Task: estimate the DFT (r2SCAN) result for interstitial Cl in V [Im-3m] (most stable site, Cl next to 6 V) (remark: run without spin, though r2SCAN would give the crystal moments).
Answer: d_min(Cl-V) 2.12 Å and Cl offset from the nearest ideal V position 1.49 Å